monoclinic CsKCl$_2$O$_8$ (P2$_1$/m) / DFT (r2SCAN) / ρ 2.96 g/cm³ / energy relative to the most stable decomposition products 51 meV atom⁻¹ / cohesive energy 2.92 eV atom⁻¹